A native Sr interstitial in rhombohedral Ba1 O2 Sr1 in R-3m was studied in HSE06 (remark: further charges may be stable), where its trap level Et − Ev (2+/+) equals 3.97 eV, its trap depth Ec − Et (2+/+) equals 0.03 eV, its trap level Et − Ev (+/0) equals 4.00 eV and its trap depth Ec − Et (+/0) equals 0.00 eV. O vacancy in MoO3 in Pna21 (site 4a at 0.25 0.77 0.54) was studied in DD-RSH-CAM (remark: further charges may be stable), where its trap level Et − Ev (2+/+) equals 3.07 eV and its trap depth Ec − Et (2+/+) equals 0.83 eV. Within HSE06, Br on O's site in β-Ga2O3 in C2/m (site 4i at 0.16 0 0.61) (remark: further charges may be stable) is found to have a trap level Et − Ev (+/0) of 4.18 eV and a trap depth Ec − Et (+/0) of 0.03 eV. A F atom occupying an O lattice site in α-PbO2-type germanium oxide was studied in HSE06, where its trap level Et − Ev (+/0) equals 3.96 eV and its trap depth Ec − Et (+/0) equals 0.02 eV. Within r2SCAN with HSE06 band edges, a Ti atom occupying an Al lattice site in rhombohedral aluminum trifluoride is found to have a trap level Et − Ev (+/0) of 5.33 eV, a trap depth Ec − Et (+/0) of 5.18 eV, a trap level Et − Ev (0/-) of 8.69 eV and a trap depth Ec − Et (0/-) of 1.82 eV. A N atom occupying an O lattice site in double perovskite tricalcium tellurate (Wyck. 4e, frac. coords [0.17, 0.18, 0.45]) was studied in r2SCAN with HSE06 band edges, where its trap level Et − Ev (+/0) equals 1.43 eV, its trap depth Ec − Et (+/0) equals 4.03 eV, its trap level Et − Ev (0/-) equals 2.53 eV and its trap depth Ec − Et (0/-) equals 2.92 eV. A vacant Se site in cubic Se1 Te3 Zn4 in P-43m was studied in HSE06, where its trap level Et − Ev (2+/0) equals 1.10 eV and its trap depth Ec − Et (2+/0) equals 0.98 eV. Within r2SCAN with HSE06 band edges, a Ti atom occupying a C lattice site in orthorhombic C1 N4 Si2 in Aea2 is found to have a trap level Et − Ev (-/2-) of 4.39 eV, a trap depth Ec − Et (-/2-) of 1.39 eV, a trap level Et − Ev (2-/3-) of 5.26 eV, a trap depth Ec − Et (2-/3-) of 0.52 eV, a trap level Et − Ev (3-/4-) of 5.45 eV and a trap depth Ec − Et (3-/4-) of 0.33 eV. Within r²SCAN, Sr on Hf's site next to Ta on Hf's site in HfO2 in Pca21 (remark: the host may rearrange around Sr_Hf–Ta_Hf(+2); the host may rearrange around Sr_Hf–Ta_Hf(+1)) is found to have a trap level Et − Ev (2+/+) of -0.07 eV. Within HSE06, a native O interstitial in monoclinic bismuth orthoborate in P21/c (remark: further charges may be stable) is found to have a trap level Et − Ev (0/2-) of 1.11 eV and a trap depth Ec − Et (0/2-) of 3.32 eV. Within r²SCAN, the C-S pair (C_{O}–S_{O}) in alpha-quartz silicon dioxide in P3221 (remark: C_O–S_O(-1) has rearranged away from the named sites; C_O–S_O(-2) has rearranged away from the named sites) is found to have a trap level Et − Ev (-/2-) of 4.30 eV. Within HSE06, a Ge atom occupying an In lattice site in tetragonal In3 Ru1 in P42/mnm (Wyckoff 4c, x = 0, y = 0.5, z = 0) is found to have a trap level Et − Ev (+/0) of 0.56 eV and a trap depth Ec − Et (+/0) of 0.00 eV. An Al atom occupying a Zn lattice site in orthorhombic zinc diselenite in Pbcn was studied in HSE06, where its trap level Et − Ev (+/-) equals 3.04 eV and its trap depth Ec − Et (+/-) equals 1.36 eV. Within r2SCAN+rVV10 with HSE06 band edges, a vacant Al site in orthorhombic Al4 In1 Sb5 in Imm2 (4d site at (0, 0.4, 1.0)) (remark: further charges may be stable) is found to have a trap level Et − Ev (+/-) of 0.57 eV, a trap depth Ec − Et (+/-) of 1.03 eV, a trap level Et − Ev (-/2-) of 0.65 eV, a trap depth Ec − Et (-/2-) of 0.96 eV, a trap level Et − Ev (2-/3-) of 0.69 eV and a trap depth Ec − Et (2-/3-) of 0.91 eV. A native Zr interstitial in orthorhombic strontium zirconium oxide in Pnma was studied in DD-RSH-CAM (remark: further charges may be stable), where its trap level Et − Ev (4+/2+) equals 5.04 eV, its trap depth Ec − Et (4+/2+) equals 1.55 eV, its trap level Et − Ev (2+/+) equals 5.46 eV, its trap depth Ec − Et (2+/+) equals 1.13 eV, its trap level Et − Ev (+/0) equals 6.03 eV and its trap depth Ec − Et (+/0) equals 0.56 eV. Within HSE06, a Ti atom occupying a Si lattice site in γ-trisilicon tetranitride in Fd-3m (Wyckoff position 8a (0.12, 0.12, 0.12)) is found to have a trap level Et − Ev (0/-) of 3.88 eV and a trap depth Ec − Et (0/-) of 0.87 eV.